Compound, Theory, Remark, Result
"one adsorbed Ag atom at an A-type step (square, {100}-like step face) on Ag(111)", RPBE, the same calculation in r2SCAN+rVV10 missed its lab check on barriers, "upper-terrace diffusion barrier (hopping) 0.055 eV; edge-diffusion activation barrier at the lower step edge (hop mechanism) 0.213 eV; step-edge crossing barrier for a downward hop, referenced to the adatom at the upper edge 0.304 eV; Ehrlich–Schwöbel barrier via hopping (saddle-point energy at the step minus that on the terrace) 0.240 eV; E_a for step descent by exchange (initial state at the upper step edge) 0.308 eV; excess energy of the exchange-descent transition state over the terrace-diffusion transition state 0.244 eV"
"single copper adatom at the B-type step edge, with its triangular microfacet, on aluminum (111)", r2SCAN+rVV10, this method missed its lab check on barriers, "upper-terrace diffusion barrier (hopping) 0.041 eV; edge-diffusion activation barrier at the lower step edge (hop mechanism) 0.489 eV; step-edge crossing barrier for a downward hop, referenced to the adatom at the upper edge 0.393 eV; Ehrlich–Schwöbel barrier via hopping (saddle-point energy at the step minus that on the terrace) 0.341 eV; E_a for step descent by exchange (initial state at the upper step edge) 0.014 eV; excess energy of the exchange-descent transition state over the terrace-diffusion transition state -0.037 eV"
single Ir adatom at an A-type step on Ir(111) with Sb in every other edge site, r2SCAN+rVV10, "this method missed its lab check on barriers; the adatom is metastable, as it's lower once it enters or rearranges the surface; it may sink or react before it hops; the added element's arrangement is assumed", "upper-terrace diffusion barrier (hopping) 0.293 eV; edge-diffusion activation barrier at the lower step edge (hop mechanism) 0.863 eV; step-edge crossing barrier for a downward hop, referenced to the adatom at the upper edge 0.911 eV; Ehrlich–Schwöbel barrier via hopping (saddle-point energy at the step minus that on the terrace) 0.596 eV; E_a for step descent by exchange (initial state at the upper step edge) 0.192 eV; excess energy of the exchange-descent transition state over the terrace-diffusion transition state -0.123 eV"
"Cu/Ta(110), single adatom at a close-packed step", r2SCAN+rVV10, this method missed its lab check on barriers; the program warned about an electronic state; the slab's magnetism may be an artefact, "upper-terrace diffusion barrier (hopping) 0.334 eV; step-edge crossing barrier for a downward hop, referenced to the adatom at the upper edge 0.701 eV; Ehrlich–Schwöbel barrier via hopping (saddle-point energy at the step minus that on the terrace) 0.509 eV; E_a for step descent by exchange (initial state at the upper step edge) 0.978 eV; excess energy of the exchange-descent transition state over the terrace-diffusion transition state 0.785 eV"